DFT results

formula, space group, system, theory, result
D022 TaPd3, I4/mmm, -, SCAN+rVV10, density of states within about 0.4 eV of the Fermi level 0.357 states/eV per atom
ScCu6O8, Fm-3m, -, r2SCAN, lattice constant a 9.079 Å
Mg5La6Ag, Cmmm, -, PBEsol, bulk modulus 39 GPa
InS3Si, C2/m, "sheet, 2 monolayers", mTASK, hole mass (harmonic mean over directions) 0.930 m_e